Formula & Space group & Method & Result \\
\hline
SrLa3Ga2 & Pmc2_1, no. 26 & r²SCAN & mean net atomic charge of Sr from Bader analysis 1.20 e; mean net atomic charge of La from Bader analysis 0.96 e; mean net atomic charge of Ga from Bader analysis -2.04 e \\
K6GaBi3 & P2_1/m, no. 11 & r2SCAN+rVV10 & mean net atomic charge of K from Bader analysis 0.73 e; mean net atomic charge of Ga from Bader analysis 0.05 e; mean net atomic charge of Bi from Bader analysis -1.47 e \\
Li3LaCe2S6 & C2/m, no. 12 & r²SCAN & mean net atomic charge of Li from Bader analysis 0.92 e; mean net atomic charge of La from Bader analysis 1.90 e; mean net atomic charge of Ce from Bader analysis 1.86 e; mean net atomic charge of S from Bader analysis -1.40 e \\
TaFe2Pt & I-4m2 & r²SCAN & mean net atomic charge of Ta from Bader analysis 1.28 e; mean net atomic charge of Fe from Bader analysis 0.10 e; mean net atomic charge of Pt from Bader analysis -1.48 e \\